DFT results

Zn$_3$Te$_2$Se [Cc]
functional: r2SCAN+rVV10
remark: without LO-TO splitting
highest zone-center phonon: 212 cm-1

EuMoO4F [P21/c]
functional: r2SCAN meta-GGA
remark: without LO-TO splitting
highest zone-center phonon: 976 cm-1

disodium selenate [Fddd]
functional: r2SCAN meta-GGA
remark: without LO-TO splitting
highest zone-center phonon: 891 cm-1

PbCuP$_2$O$_7$ [P2$_1$/c]
functional: r2SCAN meta-GGA
remark: without LO-TO splitting
highest zone-center phonon: 1171 cm-1

La$_3$BeVS$_7$ [P6$_3$]
functional: r2SCAN meta-GGA
remark: without LO-TO splitting
highest zone-center phonon: 527 cm-1

Ca$_4$Hf$_4$O$_{11}$ [Pm]
functional: r2SCAN meta-GGA
remark: without LO-TO splitting
highest zone-center phonon: 791 cm-1

Ba$_2$Mg$_2$Sb$_3$ [C2/m]
functional: r2SCAN+rVV10
remark: without LO-TO splitting
highest zone-center phonon: 269 cm-1

Sb$_3$TeSe$_6$ [P2$_1$/m]
functional: r2SCAN+rVV10
remark: has imaginary modes; without LO-TO splitting
highest zone-center phonon: 221 cm-1

MgZnSe2 [Cm]
functional: r2SCAN+rVV10
remark: without LO-TO splitting
highest zone-center phonon: 309 cm-1

PbNiIO6 [P312]
functional: r2SCAN meta-GGA
remark: without LO-TO splitting
highest zone-center phonon: 693 cm-1

lutetium orthoniobate [C2/m]
functional: r2SCAN meta-GGA
remark: without LO-TO splitting
highest zone-center phonon: 859 cm-1

La6Cu6O17 [C2/m]
functional: r2SCAN meta-GGA
remark: has imaginary modes; without LO-TO splitting
highest zone-center phonon: 681 cm-1